DFT results

rev-vdW-DF2//r2SCAN+rVV10 run on α-cristobalite SiO2(101) with 4.9 single silanols per nm², reaction O-SiH3* + N2O → O-SiH2(OH)* + N2 (oxidant's insertion; following O-H* + SiH3(NiPr2) → O-SiH3* + HNiPr2; the grafted Si is bonded to one O of the surface), 1.63 nm² cell (remark: not checked against measurements) finished: E_a (relative to the adsorbed state) = 1.90 eV, transition-state energy relative to the separated reactants = 1.65 eV, backward barrier from the adsorbed products = 5.57 eV, E_a,overall incl. desorption (largest energy increase from any state to a later one) = 1.90 eV
HSE06-D3(BJ)//r2SCAN+rVV10 run on otherwise hydrogen-covered silicon (001)-(2×1) surface with SB steps in the nonrebonded configuration, reaction SiHCl3(g) → SiHCl2* + Cl* (dissociative adsorption) at two neighbouring atoms of a step's edge (bare Si and bare Si), 4.73 nm² slab cell (remark: r2SCAN+rVV10 missed its lab check on barriers; a higher saddle may lie on the way; a spin crossing wasn't calculated) finished: E_a (relative to the adsorbed state) = 0.57 eV, transition-state energy relative to the separated reactants = -0.01 eV, reverse barrier height E_b,rev = 2.62 eV, ΔE‡_overall, largest rise from any state to a subsequent one = 0.57 eV
ωB97M-V//r2SCAN+rVV10 run on amorphous Al2O3 with 7.2 OH per nm², reaction O-H* + Ru(EtCp)2 → O-Ru(EtCp)* + EtCpH (Ru(EtCp)2 = bis(ethylcyclopentadienyl)ruthenium) at a full inhibitor layer of acetic acid (bound by AcOH + OH* → C2H3O2* + H2O; 5.4 per nm²), 1.11 nm² cell (remark: not checked against measurements; crowded by its periodic images; from a constrained structure, not a true saddle; one patch of a glass that a learned potential made; the reference layer relaxed to a lower form; the slab has a lower form) finished: activation energy E_a referenced to the adsorbed state = 6.62 eV
ωB97M-V//r2SCAN+rVV10 run on Si₀.₅Ge₀.₅ (100) (2x1, H termination, 1 H/dimer atom), reaction Si-H* + ZrCl4 → Si-ZrCl3* + HCl (ligand exchange on a hydrogen-ended surface), 1.22 nm² slab cell (remark: not checked against measurements; one random arrangement of the alloy) finished: E_a (relative to the adsorbed state) = 1.79 eV, transition-state energy relative to the separated reactants = 1.17 eV, backward barrier from the adsorbed products = 0.23 eV, E_a,overall incl. desorption (largest energy increase from any state to a later one) = 1.96 eV
rev-vdW-DF2//r2SCAN+rVV10 run on a-Si₃N₄ slab terminated by NH₂ (4.3 nm⁻²) and NH (4.3 nm⁻²), reaction N-H* + Ru(dmpd)2 → N-Ru(dmpd)* + Hdmpd (Ru(dmpd)2 = bis(2,4-dimethylpentadienyl)ruthenium), lateral cell area: 1.16 nm² (remark: r2SCAN+rVV10 missed its lab check on barriers; its edge-sharing tetrahedra may be unusually reactive; one patch of a glass that a learned potential made; the slab has a lower form) finished: activation energy E_a referenced to the adsorbed state = 1.12 eV, transition-state energy relative to the separated reactants = 0.37 eV
r2SCAN+rVV10 run on adsorbate-free Ir(111), reaction GaMe3 → GaMe2* + Me* (dissociative adsorption), 1.02 nm² slab cell (remark: this method missed its lab check on barriers; no saddle was found) finished: activation energy relative to the initial point of the path = 0.00 eV
HSE06-D3(BJ)//r2SCAN+rVV10 run on 4H-SiC(0001) with a monolayer of H (one on each outermost Si atom), etch step (*C)3SiH + HF(g) + HF(g) → (*C)3SiF + HF(g) + H2(g) (HF replacing H, with a second HF as the proton's relay), periodic slab with a lateral area of 0.98 nm² (remark: r2SCAN+rVV10 missed its lab check on barriers; on the hexagonally stacked one of this polytype's two terraces) finished: forward barrier from the adsorbed state = 1.68 eV, transition-state energy relative to the separated reactants = 1.23 eV, backward barrier from the surface-bound products = 2.70 eV
r2SCAN+rVV10 run on bare W(110), reaction CH3S* → CH3* + S* at a full inhibitor layer of methanethiol (bound by MeSH → CH3S* + ½ H2; 8.1 per nm²), 1.48 nm² cell (remark: this method missed its lab check on layers' densities and losses; a higher saddle may lie on the way; other bonds change too) finished: reaction barrier = 0.82 eV